compound & symmetry & method & remark & result \\
\hline
SrMgCo2Si2 & P-3m1, no. 164 & HSEsol & doubtful & elastic constant C44 42.00 GPa; Poisson's ratio (Hill average) 0.148; longitudinal speed of sound in a polycrystal 5.368 km/s; transverse speed of sound in a polycrystal 3.450 km/s; elastic Debye temperature 431.2 K \\
Ta4W2Ti3 & P-3m1, no. 164 & EAM (force field) & - & elastic constant C44 56.69 GPa; Poisson's ratio (Hill average) 0.323; longitudinal speed of sound in a polycrystal 4.392 km/s; transverse speed of sound in a polycrystal 2.244 km/s; elastic Debye temperature 288.4 K \\
Mo3Ru2Cu & P4/mmm & PET-MAD-S 1.6 (machine-learned potential) & - & elastic constant C44 123.9 GPa; Poisson's ratio (Hill average) 0.334; longitudinal speed of sound in a polycrystal 5.575 km/s; transverse speed of sound in a polycrystal 2.785 km/s; elastic Debye temperature 383.0 K \\
InGa2B2As5 & R3m, no. 160 & PET-MAD-S 1.6 (machine-learned potential) & - & elastic constant C44 48.01 GPa; Poisson's ratio (Hill average) 0.234; Vickers hardness (empirical estimate) 7.492 GPa; longitudinal speed of sound in a polycrystal 5.136 km/s; transverse speed of sound in a polycrystal 3.027 km/s; elastic Debye temperature 368.2 K \\
CsLi2P & R-3m, no. 166 & PET-OMat-S (machine-learned potential) & - & elastic constant C44 2.12 GPa; Poisson's ratio (Hill average) 0.298 \\
LaPt2Cu2 & P4/mmm, no. 123 & MACE-MPA-0 (machine-learned potential) & - & elastic constant C44 21.30 GPa; Poisson's ratio (Hill average) 0.396; longitudinal speed of sound in a polycrystal 3.434 km/s; transverse speed of sound in a polycrystal 1.425 km/s; elastic Debye temperature 179.8 K \\
chalcopyrite MgSnAs2 & - & PET-OMAD-S (machine-learned potential) & - & elastic constant C44 28.57 GPa; Poisson's ratio (Hill average) 0.317; longitudinal speed of sound in a polycrystal 4.154 km/s; transverse speed of sound in a polycrystal 2.152 km/s; elastic Debye temperature 237.4 K \\
BeAg2SnTe4 & I-42m, no. 121 & PET-OMAD-S (machine-learned potential) & - & elastic constant C44 20.54 GPa; Poisson's ratio (Hill average) 0.357; longitudinal speed of sound in a polycrystal 3.337 km/s; transverse speed of sound in a polycrystal 1.572 km/s; elastic Debye temperature 170.6 K \\